Simulation summary

a single Ti atom adsorbed on a two-monolayer pseudomorphic Ti film on Ta(110) was studied in RPBE (remark: the same calculation in r2SCAN+rVV10 missed its lab check on metal adatoms; the added element's arrangement is assumed), where its energy of adsorption from the free atom (negative for stable adsorption) equals -3.875 eV.

Within scalar-relativistic ωB97M-V, a free pair of neutral vanadium and lutetium atoms (energies in the center-of-mass system, classical scattering by the repulsive branch of the lowest state identified) (remark: not checked against measurements) is found to have a momentum transfer cross-section σmt at a collision energy of 100 eV of 3.94 Å², a momentum transfer cross-section σmt at a collision energy of 300 eV of 2.53 Å², a momentum transfer cross-section σmt at a collision energy of 1000 eV of 1.45 Å² and a momentum transfer cross-section σmt at a collision energy of 3000 eV of 0.784 Å².